## C4FeSc3 (010) surface (space group No. 71), 8.6 Å thin film
PBEsol results
E_surf: 2.66 J/m2

## MgZrSb (space group P4/nmm), (001) surface, 14.7 Å film
LDA results
remark: doubtful: it includes the strain energy of another functional's geometry
E_surf: 0.73 J/m2

## ordered Sr1.5Ca0.5Zn (110) surface (space group No. 99), 10.9 Å thin film
PBEsol results
E_surf: 0.52 J/m2

## Fe3Ni5Pt2 (110) surface (space group No. 123), 5.5 Å thin film
HSE06 results
remark: doubtful: it includes the strain energy of another functional's geometry
E_surf: 1.84 J/m2

## GaInTe3 (010) surface (space group No. 14), 8.1 Å thin film
HSE06 results
E_surf: 0.10 J/m2

## AlLi2Pt (110) surface (space group No. 216), 10.6 Å thin film
r2SCAN+SOC results
E_surf: 1.12 J/m2

## K3F2Br (space group Immm), (100) surface, 10.7 Å film
vdW-DF2 results
remark: doubtful: it includes the strain energy of another functional's geometry
E_surf: 0.36 J/m2

## CuGa6Pd5 (010) surface (space group No. 65), 19.5 Å thin film
PET-OMat-S (machine-learned potential) results
E_surf: 0.72 J/m2

## BrF2KPb (100) surface (space group No. 63), 8.9 Å thin film
PBEsol results
E_surf: 0.31 J/m2

## AlNiRh2 (110) surface (space group No. 225), 4.2 Å thin film
HSE06 results
remark: doubtful: it includes the strain energy of another functional's geometry
E_surf: 2.04 J/m2

## InSSbSn (11-20) surface (space group No. 160), 7.1 Å thin film
LDA results
remark: doubtful: it includes the strain energy of another functional's geometry
E_surf: 0.42 J/m2

## Al3CuSi2Y3 (10-10) surface (space group No. 189), 5.9 Å thin film
PET-OMAD-S (machine-learned potential) results
E_surf: 1.34 J/m2

## YPd3Au4 (space group Immm), (100) surface, 5.9 Å film
PET-OMat-S (machine-learned potential) results
E_surf: 1.20 J/m2

## AgIn3La2 (11-20) surface (space group No. 156), 4.9 Å thin film
PBEsol results
E_surf: 1.06 J/m2

## MgRh4Se8 (001) surface (space group No. 216), 5.2 Å thin film
PET-MAD-S 1.6 (machine-learned potential) results
E_surf: 0.39 J/m2

## Ni5Sc4Zr (101) surface (space group No. 123), 6.1 Å thin film
MACE-MPA-0 (machine-learned potential) results
E_surf: 1.57 J/m2